DFT results

| Compound | Symmetry | Case | Method | Remark | Result |
|---|---|---|---|---|---|
| Cs<sub>2</sub>Cu<sub>2</sub>Se<sub>4</sub>Ti | No. 132 | - | MPB, on r2SCAN+rVV10 with the gap of HSE06 | - | smallest centre-to-centre separation of a waveguide pair at λ = 1310 nm 1425 nm |
| In<sub>2</sub>O<sub>7</sub>Ti<sub>2</sub> | No. 227 | (211) slab | r²SCAN | - | surface energy γ 1.01 J/m2 |
| Tl2GaTi(AsO4)3 | P213 | - | r²SCAN | - | energy relative to competing phases 2 meV per atom; crystal binding energy relative to isolated atoms 4.55 eV/atom |
| MoO<sub>3</sub>Pr | No. 62 | - | r2SCAN+U | 4f levels left out | calculated direct gap E<sub>g</sub>^dir 2.98 eV |
| WMoN4 | P-6m2 | temperature: 300, grain: 20 | HSE06 | - | c-axis lattice thermal conductivity at 300 K from the Boltzmann transport equation with HSE06 110.65 W/m·K |
| AgScTe<sub>4</sub>V<sub>2</sub> | No. 53 | - | r²SCAN | - | formation energy per atom -0.74 eV/atom |
| AuCsORb<sub>8</sub> | No. 63 | - | r²SCAN | - | magnetization M 0.00 μB/atom |
| F<sub>3</sub>Tl | No. 167 | - | r²SCAN | - | CB to CB+1 separation ΔE at the CBM k-point 4.62 eV; minimum splitting between the top two valence bands near the VBM 0.00 eV; lowest hole effective mass in any crystal direction 1.39 m_e; hole effective mass in the heaviest direction 2.30 m_e; abs(E<sub>v</sub>↑ − E<sub>v</sub>↓) 0.00 eV; splitting between the top two valence bands at the VBM 0.36 eV |